First-principles data

We ran DD-PBE0 on HSE06 geometries on a nitrogen–strontium defect pair (N_O–Sr_Hf) in HfO2 (space group Pca21, No. 29) (charge 0, spin 1/2, on the O site with 3 Hf at a mean 2.10 Å, about C1 symmetry, nucleus: Sr with 7 O at 2.34 to 2.92 Å and 1 N at 2.71 Å, part of the defect, 2.71 Å from the atom with the most spin) (remark: the electron may be partly the host's own) and found that its ⁸⁷Sr QCC (eQV_zz/h) is 84.9 MHz and its Voronoi spin population of the atom is 0.002 electrons.